Ti2Te3(010) surface (space group C2/m), 7.5 Å thick layer
functional: DFT (r2SCAN)
mean distance to the nearest neighbour: 2.652 Å
distance between the film's outermost nuclei: 6.829 Å
shortest distance between two atoms: 2.601 Å